DFT results

Task: estimate the DFT-PBEsol result for AgInSe2 in P42/m (+1% uniaxial strain along [100], other dimensions held) (remark: doubtful).
Answer: hole mass (harmonic mean over directions) 0.758 m_e

Q: What does DFT-r2SCAN give for CsTlNaYCl6 in F-43m (remark: doubtful)?
A: The hole mass (harmonic mean over directions) is 1.797 m_e.

Q: What does DFT-r2SCAN give for cubic K2TeBr6 in Fm-3m (-3% uniaxial strain along [001], other dimensions held)?
A: The hole mass (harmonic mean over directions) is 1.220 m_e, the energy relative to the unstrained cell is 2.171 meV/atom and the uniaxial stress, positive in tension is -0.686 GPa.

Task: estimate the DFT-PBEsol result for Pb3Mg2Se5 in R-3m, #166 (remark: doubtful: the gap is so narrow that the bands may be inverted).
Answer: hole mass (harmonic mean over directions) 0.161 m_e

Task: estimate the DFT-r2SCAN result for Zn2OCl2 in Fddd, #70 (uniaxially strained by +1.5% along [001]) (remark: doubtful).
Answer: hole mass (harmonic mean over directions) 1.266 m_e

Task: estimate the rVV10 result for C14H8Se2 in P21/c (-1% biaxial strain in the (100) plane).
Answer: hole mass (harmonic mean over directions) 2.076 m_e, energy relative to the unstrained cell 0.193 meV/atom and mean in-plane stress, positive in tension -0.282 GPa

Task: estimate the DFT-r2SCAN result for LuBiO4 in I41/a, #88 (remark: doubtful).
Answer: hole mass (harmonic mean over directions) 1.608 m_e

Task: estimate the DFT-r2SCAN result for MgCdBe2S4 in P3m1, #156.
Answer: hole mass (harmonic mean over directions) 0.627 m_e, shear modulus (Hill average) 25.79 GPa, Young's modulus (Hill average) 69.15 GPa, elastic constant C11 104.4 GPa and elastic constant C12 48.01 GPa